Simulation summary

crystal & symmetry & system & theory & result \\
\hline
ScCu$_{4}$Au & F$\bar{4}$3m & - & r²SCAN & formation enthalpy -0.3 eV per atom \\
ZrAlB$_{4}$ & Pmmm & superlattice with 1/1 periodicity & MS-PBEl & DOS within ~0.4 eV of E$_{F}$ 0.172 states/eV per atom \\
ScHfN$_{2}$ & R$\bar{3}$m & - & r²SCAN & DOS within ~0.2 eV of E$_{F}$ 0.219 states/eV per atom; ⟨v$_{F}$⟩ 8.826 10⁵ m/s; direction-averaged Drude plasma frequency 6.783 eV; in-plane Drude plasma frequency 6.769 eV; c-axis Drude plasma frequency 6.811 eV; orientation-averaged ρλ product 10.44 10⁻¹⁶ Ω m² \\
CoPd$_{5}$ & P$\bar{6}$2m & - & LDA (VWN) & DOS within ~0.2 eV of E$_{F}$ 1.421 states/eV per atom; DOS spin polarization near E$_{F}$ -69.40 %; maximum spin magnetic moment on a single atom 2.167 μB \\